Calculated properties

molybdenum trioxide, tantalum replacing molybdenum in a sheet, 25% Ta doping by DFT (PBE) (remark: doubtful) -> valence band maximum below the vacuum level 8.34 eV
Sn2Ge2SSe3 in Pm, #6, 2D slab, number of layers: 2 by HSE06@PBE (remark: doubtful) -> valence band maximum below the vacuum level 5.02 eV
potassium phosphide(0001) in P6_3/mmc, #194, 4.9-Å-thick slab by PBE0@PBE -> valence band maximum below the vacuum level 2.84 eV
beryllium chloride in P-3m1, #164, 2D slab, number of layers: 3 by r2SCAN+D4 -> valence band maximum below the vacuum level 7.99 eV
GaAl4P5(100) in I-4, #82, 17.4-Å-thick slab by DFT (PBEsol) -> valence band maximum below the vacuum level 5.54 eV
zirconium titanate(100) in I-4m2, #119, 5.9-Å-thick slab by DFT (PBE) -> valence band maximum below the vacuum level 6.64 eV
zincblende aluminum phosphide(110), 3.8-Å-thick slab by DFT-LDA -> valence band maximum below the vacuum level 6.20 eV
wurtzite CdTe in P63mc, (10-10) surface, 7.9 Å film by DFT (PBEsol) -> valence band maximum below the vacuum level 5.29 eV; vs lab value: CdTe (F-43m): ionisation energy 5.78 eV
monoclinic gallium(III) selenide(010), 11.7-Å-thick slab by DFT (PBE) -> valence band maximum below the vacuum level 5.36 eV
gallium arsenide(110), 4.0-Å-thick slab by HSE06@PBE -> valence band maximum below the vacuum level 5.62 eV; vs lab value: ionisation energy 5.4 eV (single crystal, (110) face, cleaved surface, photoelectric yield spectra)
orthorhombic tridymite (silica) in C222_1, #20, (110) surface, 13.2-Å-thick slab by HSE06@PBE -> valence band maximum below the vacuum level 7.86 eV; vs lab value: SiO2 (amorphous): ionisation energy 9.4 eV
AlAs, (110) film, about 14 Å thick, with Sb for the outermost As by DFT-LDA -> valence band maximum below the vacuum level 4.91 eV